Calculated properties

Within HISS, a Si vacancy near the interface of SiO2 on Si0.75Ge0.25(001) strained to Si (7.8 Å into the Si0.75Ge0.25 from interface 1, at a site bonded to 1 Ge + 3 Si) (remark: one site in one model; shallow levels aren't counted) is found to have a stable defect charge at EF − EV = 0, with EV that of Si0.75Ge0.25 of 1 e and a stable charge state at the CBM of Si0.75Ge0.25 of -2 e.